Calculated properties

CHf₄N (Cmmm, #65); r²SCAN; formation energy -1.1 eV per atom
BiInTe₂ (R3m, #160); HSE; formation energy -0.2 eV per atom
AsMgPSi (I2₁2₁2₁, #24); r²SCAN; formation energy -0.5 eV per atom
ZnHgSe2 (Cm); optB86b-vdW; formation energy -0.4 eV per atom
ordered Mg₀.₅Zn₀.₅Pd (P4/mmm, #123); SevenNet-0 (machine-learned potential) (remark: doubtful: it relaxed to a cell whose proportions differ from the given one's by over 8%); formation energy -0.7 eV per atom
Ca6Sn2NF (Fm-3m); SevenNet-0 (machine-learned potential); formation energy -1.3 eV per atom
Rb3ICl2F6 (C2/m); PBEsol+D3(BJ) (remark: doubtful: it includes the strain energy of another functional's geometry); formation energy -1.9 eV per atom
Heusler Cu₂InTi (Fm-3m, #225); DFT-LDA; formation energy -0.1 eV per atom